Simulation summary

1. orthorhombic Mn5Fe in Amm2, no. 38: r2SCAN+rVV10 volume 10.2 Å³/atom
2. trigonal Ag2CdSTe in P3m1, no. 156: B3PW91 volume 24.9 Å³/atom
3. tetragonal Co3Mn2Pd2Ni in P-4m2, no. 115: PET-OMat-S (machine-learned potential) volume 11.7 Å³/atom
4. trigonal magnesium hexafluorogermanate in P-31c, no. 163: SevenNet-0 (machine-learned potential) volume 12.1 Å³/atom